{"compound": "Ba₂CaB₂Se₅S", "space_group": "P1, No. 1", "method": "DFT-PBEsol", "hole effective mass (harmonic mean over directions) [m_e]": 0.592, "polycrystalline shear modulus in the Voigt-Reuss-Hill approximation [GPa]": 14.12, "Young's modulus E in the Hill approximation [GPa]": 37.61, "highest zone-center phonon frequency of the computed cell [1/cm]": 814.9, "mixing energy relative to Ba₂CaB₂S₆ and Ba₂CaB₂Se₆ in the C2/m structure [meV/atom]": 1.359, "Poisson's ratio (Hill)": 0.332}
{"compound": "Al₄NAs₃", "space_group": "Pmm2, No. 25", "method": "HSE03", "calculated E_g [eV]": 0.00}
{"compound": "V₂Pd", "space_group": "C2/m, No. 12", "method": "DFT-HSE06", "density of states N(E) averaged over approximately E_F ± 0.4 eV [states/eV per atom]": 0.713}
{"compound": "sodium hexafluorozirconate (Na₂ZrF₆)", "space_group": "P-62m, No. 189", "method": "PET-MAD-S 1.6 (machine-learned potential)", "K_0 [GPa]": 70}
{"compound": "Ba₃Zn₃SbAs₂H₃", "space_group": "R3, No. 146", "method": "DFT-PBEsol", "lowest zone-center optical phonon frequency (negative if imaginary) [1/cm]": 74.88}
{"compound": "La2CuZnSi2", "space_group": "Amm2", "method": "HSEsol", "average volume per atom [Å3/atom]": 21.5}
{"compound": "CdAt₂", "space_group": "R-3m, No. 166", "method": "HSE06+D3", "calculated direct band gap [eV]": 2.377}
{"compound": "Fe₅Ga", "space_group": "Cmmm, No. 65", "system": "(001) in-plane biaxial strain of -1.6%", "method": "r²SCAN+rVV10", "density of states N(E) averaged over approximately E_F ± 0.2 eV [states/eV per atom]": 0.529, "spin polarization P close to the Fermi level [%]": -34.53, "maximum spin magnetic moment on a single atom [μ_B]": 2.801}
{"compound": "MgFeO₄", "space_group": "Pnc2, No. 30", "method": "r²SCAN+SOC", "maximum spin magnetic moment on a single atom [μ_B]": 2.248, "largest orbital moment magnitude on any atom [μ_B]": 0.002}
{"compound": "AgSn", "space_group": "Cmcm", "method": "DFT-PBEsol", "average volume per atom [Å3/atom]": 21.4}
{"compound": "ScPdSn", "space_group": "F-43m, No. 216", "system": "lattice fixed to that of ScNiSn", "method": "WC", "density of states N(E) averaged over approximately E_F ± 0.2 eV [states/eV per atom]": 0.899, "mean magnitude of the group velocity on the Fermi surface [10⁵ m/s]": 3.447}
{"compound": "CaF2-type cobalt disilicide", "system": "shear strain of +2.25% between the [110] and [001] directions", "method": "GFN1-xTB (tight binding)", "energy relative to the unstrained structure [meV/atom]": 1.279, "shearing stress [GPa]": 1.253}
{"compound": "Mg₂Zn₃O₅", "space_group": "I4/mmm, No. 139", "system": "(001) in-plane biaxial strain of +1%", "method": "DFT-PBEsol", "average volume per atom [Å3/atom]": 9.7}
{"compound": "YTeI", "space_group": "Pmmn, No. 59", "method": "rVV10", "calculated direct band gap [eV]": 1.294}
{"compound": "GaAlSe₃", "space_group": "R32, No. 155", "method": "DFT-r2SCAN", "calculated E_g [eV]": 0.53}
{"compound": "Ta2Fe3Mn", "space_group": "R-3m", "method": "MACE-MPA-0 (machine-learned potential)", "remark": "without LO-TO splitting", "highest optical phonon frequency at Γ [1/cm]": 327}